DFT results

| formula | space group | system | method | result |
|---|---|---|---|---|
| B2 AlPd | Pm-3m | Sc$_{Al}$, substituted fraction x = 1/16 | PBEsol | a-axis length 3.058 Å; ⟨d⟩ from the doped site to its 8 NNs 2.706 Å; relative change in mean atomic volume 1.495 % |
| GeSi5 | Cmc21 | Al substituting for Si (site 1 of 5), 1 in 30 | r²SCAN | a-axis length 3.823 Å; b-axis lattice constant 10.83 Å; lattice parameter c 12.81 Å; ⟨d⟩ from the doped site to its 4 NNs 2.463 Å; relative change in mean atomic volume 0.343 % |